Computed values

Calculations on a Cl atom (in Cl4Si2; bonded to Si; one of 4 alike) of reacted Si2Cl6 (split into Cl4Si2 (on O) and 2 × Cl (on Hf)) on hydroxylated m-HfO2(-111) with 2.3 terminal OH, 2.3 bridging OH and 2.3 H2O per nm² (coverage 0.76 per nm²) with r2SCAN ΔSCF on r2SCAN+rVV10 geometries (remark: not checked against measurements; other products may be lower) yield a chemical shift ΔE_b of the chlorine 2p3/2 binding energy relative to chlorine bonded to silicon in Si2Cl6 vapour of -1.95 eV, an initial-state term of ΔE_B(Cl 2p3/2) relative to Cl attached to Si in Si2Cl6 gas of -1.01 eV and a final-state effect on the Cl 2p3/2 core-electron binding energy shift from Cl bonded to Si in gaseous Si2Cl6 of -0.94 eV. With RPBE ΔSCF on r2SCAN+rVV10 geometries, we obtain for a Cl atom (bonded to 3 Pt of the surface; one of 2 alike) of the adsorbed product of the step SiH2Cl* → SiH2* + Cl* (earlier: SiH2Cl2 dissociates at its bond to Cl) on bare (111)-oriented platinum surface (coverage 0.94 per nm²) (remark: not checked against measurements; the program warned about the relaxation's electronic state; the product may have lower forms) a Cl 2p3/2 binding energy shift relative to Cl bonded to Si in gas-phase SiH2Cl2 (work function of the adsorbate-free surface added) of -2.51 eV. Calculations on a Cl atom (bonded to Si and Co of the surface; one of 2 alike) of intact adsorbed SnCl4 on bare CoSi2(111), ending in a Si-Co-Si trilayer (coverage 0.91 per nm²) with RPBE ΔSCF on r2SCAN+rVV10 geometries (remark: not checked against measurements; partly dissociated, with a bond stretched by over 18%; at best metastable, as a reacted form is lower) yield a Cl 2p3/2 binding energy shift relative to Cl bonded to Sn in gas-phase SnCl4 (work function of the adsorbate-free surface added) of -2.25 eV. Calculations on a Cl atom (in Cl4W; bonded to W, and to Ti of the surface; one of 4 alike) of reacted WCl5 (split into Cl4W (on Si and Ti) and Cl (on Ti)) on pristine (001) facet of C54-type TiSi2 (coverage 0.64 per nm²) with RPBE ΔSCF on r2SCAN+rVV10 geometries (remark: not checked against measurements; the thin slab distorts; the surface is metastable, as it has a lower form; other products may be lower) yield a Cl 2p3/2 binding energy shift relative to Cl bonded to H in gas-phase HCl (work function of the adsorbate-free surface added) of -4.82 eV. With PBEsol ΔSCF on r2SCAN+rVV10 geometries, we obtain for a Cl atom (in Cl3Zr; bonded to Zr; one of 3 alike) of the adsorbed product of the step O-H* + ZrCl4 → O-ZrCl3* + HCl on OH/H-terminated Ge(100)-(2×1) (one of each per dimer, all OH on the same side of the dimer row) (coverage 0.78 per nm²) (remark: not checked against measurements; the product may have lower forms) a chemical shift ΔE_b of the chlorine 2p3/2 binding energy relative to chlorine bonded to zirconium in ZrCl4 vapour of -3.12 eV. Calculations on a Cl atom (bonded to Hf, and to Si of the surface; one of 2 alike) of intact adsorbed HfCl4 on pristine (10-10) facet of β-phase Si3N4 (coverage 0.76 per nm²) with PBEsol ΔSCF on r2SCAN+rVV10 geometries (remark: not checked against measurements; partly dissociated, with a bond stretched by over 18%; at best metastable, as a reacted form is lower) yield a chemical shift ΔE_b of the chlorine 2p3/2 binding energy relative to chlorine bonded to hafnium in HfCl4 vapour of 0.04 eV. With HSE06 ΔSCF on r2SCAN+rVV10 geometries, we obtain for a Cl atom (in Cl4Si2; bonded to Si; one of 4 alike) of the adsorbed product of the step O-H* + O-Si(SiCl3)Cl2* → (O)2Si(SiCl3)Cl* + HCl (earlier: Si2Cl6 binds at O-H and loses Cl as HCl; SiCl3 = trichlorosilyl) on OH/H-terminated Si(100)-(2×1) (one of each per dimer, all OH on the same side of the dimer row) (coverage 0.85 per nm²) (remark: not checked against measurements; the surface is metastable, as it has a lower form; the product may have lower forms) a chemical shift ΔE_b of the chlorine 2p3/2 binding energy relative to chlorine bonded to silicon in Si2Cl6 vapour of -1.62 eV. With RPBE ΔSCF on r2SCAN+rVV10 geometries, we obtain for a Cl atom (bonded to 3 W of the surface; one of 3 alike) of reacted InCl3 (split into In (on W) and 3 × Cl (on W)) on bare (110)-oriented tungsten surface (coverage 0.88 per nm²) (remark: not checked against measurements; other products may be lower) a Cl 2p3/2 binding energy shift relative to Cl bonded to In in gas-phase InCl3 (work function of the adsorbate-free surface added) of -1.52 eV. Calculations on a Cl atom (bonded to Al of the surface) of reacted Si2Cl6 (split into Cl4Si2 (on Al and N) and 2 × Cl (on Al)) on bare AlN(10-10) surface (coverage 1.08 per nm²) with HSE06 ΔSCF on r2SCAN+rVV10 geometries (remark: not checked against measurements; other products may be lower) yield a chemical shift ΔE_b of the chlorine 2p3/2 binding energy relative to chlorine bonded to silicon in Si2Cl6 vapour of -3.70 eV. Calculations on a Cl atom (bonded to 3 Mo of the surface) of the adsorbed product of the step TaCl5 → TaCl4* + Cl* on bare (110)-oriented molybdenum surface (coverage 0.89 per nm²) with PBEsol ΔSCF on r2SCAN+rVV10 geometries (remark: not checked against measurements; the product may have lower forms) yield a ΔE_B(Cl 2p3/2) + Φ(adsorbate-free surface), relative to the average over 5 Cl bonded to Ta in gaseous TaCl5 of -1.85 eV. With RPBE ΔSCF on r2SCAN+rVV10 geometries, we obtain for a Cl atom (in Cl5Si2; bonded to Si; one of 4 alike) of reacted Si2Cl6 (split into Cl5Si2 (on Al) and Cl (on Al)) on bare Al(111) (coverage 0.91 per nm²) (remark: not checked against measurements; other products may be lower; a charge-transfer final state, so the main line may lie higher) a Cl 2p3/2 binding energy shift relative to Cl bonded to Si in gas-phase Si2Cl6 (work function of the adsorbate-free surface added) of -2.50 eV. Calculations on a Cl atom (in Cl3Hf; bonded to Hf, and to In of the surface; one of 2 alike) of reacted HfCl4 (split into Cl3Hf (on In and O) and Cl (on In)) on bare (111) surface of cubic bixbyite In2O3 (coverage 0.56 per nm²) with PBEsol ΔSCF on r2SCAN+rVV10 geometries (remark: not checked against measurements; other products may be lower) yield a chemical shift ΔE_b of the chlorine 2p3/2 binding energy relative to chlorine bonded to hafnium in HfCl4 vapour of -2.31 eV. With HSE06 ΔSCF on r2SCAN+rVV10 geometries, we obtain for a Cl atom (in Cl2HOTi; bonded to Ti; one of 2 alike) of the adsorbed product of the step O-TiCl3* + H2O → O-TiCl2(OH)* + HCl (earlier: TiCl4 binds at O-H and loses Cl as HCl) on amorphous InGaZnO4 surface with OH at an areal density of 6.9 nm⁻² (coverage 0.86 per nm²) (remark: not checked against measurements; one small patch, and a learned potential made the glass; the surface is metastable, as it has a lower form; the product may have lower forms) a chemical shift ΔE_b of the chlorine 2p3/2 binding energy relative to chlorine bonded to titanium in TiCl4 vapour of -2.52 eV. With r2SCAN ΔSCF on r2SCAN+rVV10 geometries, we obtain for a Cl atom (in BCl2; bonded to B; one of 2 alike) of reacted BCl3 (split into BCl2 (on C) and Cl (on C)) on clean diamond(100)-(2×1) surface with symmetric dimers (coverage 0.99 per nm²) (remark: not checked against measurements; other products may be lower) a chemical shift ΔE_b of the chlorine 2p3/2 binding energy relative to chlorine bonded to boron in BCl3 vapour of -1.33 eV, an initial-state term of ΔE_B(Cl 2p3/2) relative to Cl attached to B in BCl3 gas of 0.32 eV and a final-state effect on the Cl 2p3/2 core-electron binding energy shift from Cl bonded to B in gaseous BCl3 of -1.65 eV. With HSE06 ΔSCF on r2SCAN+rVV10 geometries, we obtain for a Cl atom (in BCl2; bonded to B) of reacted BCl3 (split into BCl2 (on C and Si) and Cl (on Si)) on clean (11-20) surface of the 4H polytype of SiC (coverage 0.93 per nm²) (remark: not checked against measurements; other products may be lower; less sure, as electrons probably drifted into a level that the hole pulls down) a chemical shift ΔE_b of the chlorine 2p3/2 binding energy relative to chlorine bonded to boron in BCl3 vapour of -1.21 eV. Calculations on a Cl atom (bonded to W; one of 2 alike) of intact adsorbed WCl5 on (2×2)-O/Ru(0001) (0.25 ML, hcp hollow) (coverage 0.99 per nm²) with r2SCAN ΔSCF on r2SCAN+rVV10 geometries (remark: not checked against measurements) yield a Cl 2p3/2 binding energy shift relative to Cl bonded to H in gas-phase HCl (work function of the adsorbate-free surface added) of -4.83 eV, a Cl 2p3/2 BE shift, initial-state part (adsorbate-free surface WF added, reference: Cl bonded to H in gas-phase HCl) of -0.79 eV and an electronic relaxation part of the work-function-corrected chlorine 2p3/2 XPS shift vs. Cl attached to H in HCl vapour (Φ of the adsorbate-free surface added) of -4.04 eV.